| compound | space group | method | remark | result |
|---|---|---|---|---|
| Ba2ZnHgO4 | P2/m | M06 | - | calculated band gap 4.49 eV |
| MgC4O4 | I4_1/amd | r²SCAN | - | electron effective mass 1.51 m_e |
| NaCd2InS4 | Pmm2 | HSE | doubtful: it includes the strain energy of another functional's geometry | energy relative to the I-42m order 54.00 meV/atom |
| Cd3S2Te | P6_3mc | ωB97X | - | calculated band gap 4.95 eV |